Calculated properties

DFT-r2SCAN predicts that MgCoAl5 (space group P4/mmm) has an optical reflectivity R at 450 nm of 61 %, an optical reflectivity R at 550 nm of 64 %, an optical reflectivity R at 633 nm of 67 % and an optical reflectivity R at 650 nm of 67 %.

DFT-r2SCAN gives La2TiPt4Si3 (space group P-4m2) an optical reflectivity R at 450 nm of 48 %, an optical reflectivity R at 550 nm of 41 %, an optical reflectivity R at 633 nm of 48 % and an optical reflectivity R at 650 nm of 48 %.

DFT-r2SCAN predicts that Mg8Ag6Zn (space group R-3) has an optical reflectivity R at 450 nm of 63 %, an optical reflectivity R at 550 nm of 70 %, an optical reflectivity R at 633 nm of 76 % and an optical reflectivity R at 650 nm of 77 %.

DFT-r2SCAN predicts that MoFeSi (space group F-43m) has an optical reflectivity R at 450 nm of 53 %, an optical reflectivity R at 550 nm of 59 %, an optical reflectivity R at 633 nm of 68 % and an optical reflectivity R at 650 nm of 69 %.